Relaxed structures from a DFT study of these cases:
- bulk tetragonal (P4mm) PbTiO3; stress-free
- bulk CsCl-type NiAl; stress-free
- a shorted capacitor of tetragonal (P4mm) PbTiO3 (001) between Ni-ended NiAl(001) electrodes; 16 cation planes thick, ending in TiO2 below and PbO above, CsCl-type NiAl strained to fit the film, abrupt single-domain model

They can include metastable forms, forms that only their symmetry keeps from distorting, and reference structures, such as a clean host or a free molecule. Many lattices were held, and may come from another functional. Learned potentials proposed many of the starting structures, and made any amorphous part.

A periodic stack of film and electrode (6 Al, 8 Ni, 24 O, 8 Pb and 8 Ti atoms), relaxed in r2SCAN+rVV10 with its third lattice vector free:
54
Lattice="3.8785 0 0 0 3.8785 0 0 1.9393 44.7101" pbc="T T T"
Pb 0 0 0
O 0 1.939 1.634
O 1.939 3.879 1.635
Ti 1.939 1.939 1.951
O 1.939 1.939 3.734
Pb 0 3.879 4.155
O 0 1.939 5.781
O 1.939 3.879 5.781
Ti 1.939 1.939 6.095
O 1.939 1.939 7.877
Pb 0 3.879 8.297
O 0 1.939 9.922
O 1.939 3.879 9.922
Ti 1.939 1.939 10.236
O 1.939 1.939 12.017
Pb 0 3.879 12.439
O 0 1.939 14.065
O 1.939 3.879 14.065
Ti 1.939 1.939 14.379
O 1.939 1.939 16.161
Pb 0 3.879 16.585
O 0 1.939 18.213
O 1.939 3.879 18.213
Ti 1.939 1.939 18.527
O 1.939 1.939 20.31
Pb 0 3.879 20.733
O 0 1.939 22.361
O 1.939 3.879 22.361
Ti 1.939 1.939 22.676
O 1.939 1.939 24.458
Pb 0 3.879 24.879
O 0 1.939 26.504
O 1.939 3.879 26.503
Ti 1.939 1.939 26.829
O 1.939 1.939 28.627
Pb 0 3.879 29.001
Ni 1.939 1.939 31.297
Ni 0 3.879 31.505
Al 0 1.939 32.824
Al 1.939 3.879 32.825
Ni 0 3.879 34.349
Ni 1.939 1.939 34.416
Al 0 1.939 35.912
Al 1.939 3.879 35.912
Ni 1.939 1.939 37.447
Ni 0 3.879 37.44
Al 0 1.939 38.931
Al 1.939 3.879 38.927
Ni 1.939 1.939 40.341
Ni 0 3.879 40.341
O 1.939 1.939 42.216
O 0 3.879 42.215
Ti 1.939 3.879 42.545
O 1.939 3.879 44.321

A periodic stack of film and electrode (6 Al, 8 Ni, 24 O, 8 Pb and 8 Ti atoms), relaxed in r2SCAN+rVV10 with its third lattice vector free:
54
Lattice="3.8785 0 0 0 3.8785 0 0 1.9393 43.0903" pbc="T T T"
Pb 0 3.879 0.142
O 0 1.939 1.75
O 1.939 3.879 1.752
Ti 1.939 1.939 1.914
O 1.939 1.939 3.767
Pb 0 3.879 4.065
O 0 1.939 5.771
O 1.939 3.879 5.771
Ti 1.939 1.939 5.986
O 1.939 1.939 7.817
Pb 0 3.879 8.092
O 0 1.939 9.814
O 1.939 3.879 9.814
Ti 1.939 1.939 10.036
O 1.939 1.939 11.865
Pb 0 3.879 12.137
O 0 1.939 13.862
O 1.939 3.879 13.862
Ti 1.939 1.939 14.085
O 1.939 1.939 15.914
Pb 0 3.879 16.186
O 0 1.939 17.912
O 1.939 3.879 17.912
Ti 1.939 1.939 18.136
O 1.939 1.939 19.966
Pb 0 3.879 20.238
O 0 1.939 21.962
O 1.939 3.879 21.962
Ti 1.939 1.939 22.182
O 1.939 1.939 24.018
Pb 0 3.879 24.283
O 0 1.939 26.009
O 1.939 3.879 26.008
Ti 1.939 1.939 26.206
O 1.939 1.939 28.064
Pb 0 3.879 28.305
O 0 1.939 30.026
O 1.939 3.879 30.022
Ti 1.939 1.939 30.159
Ni 0 1.939 31.958
Ni 1.939 3.879 31.956
Al 1.939 1.939 33.369
Al 0 3.879 33.374
Ni 0 1.939 34.871
Ni 1.939 3.879 34.869
Al 1.939 1.939 36.399
Al 0 3.879 36.402
Ni 0 1.939 37.926
Ni 1.939 3.879 37.936
Al 1.939 1.939 39.435
Al 0 3.879 39.435
Ni 0 1.939 40.722
Ni 1.939 3.879 40.984
O 1.939 3.879 42.866
